DFT results

r²SCAN run on amorphous InGaZnO4 (cooled at 3 K/ps), O atom (bonded to 1 In, 1 Ga and 2 Zn; 2.99 Å from the defect) at interstitial H (charge -1; as H on metal; nearest metals Ga at 1.7 Å, Zn at 1.9 Å, Ga at 2.4 Å, Ga at 2.6 Å and Ga at 3.2 Å) (remark: not checked against measurements; a learned potential made the glass; usually not the lowest form at this charge; without the cell's charged background, about 0.2 eV higher per unit of positive charge; with the core hole its sign may differ) finished: O 1s binding energy shift without final-state effects, relative to the O average in the defect-free film = 0.06 eV, initial-state O 1s core-level shift (CLS) from the same atom's binding energy in the pristine structure = -0.07 eV